DFT results

According to r2SCAN, Zn2Cd3S3Se2 in R3m has a CBM effective mass of 0.14 m_e.
At the mBEEF level, SnCdMgSeS2 in Cm (remark: doubtful) shows a CBM effective mass of 0.28 m_e.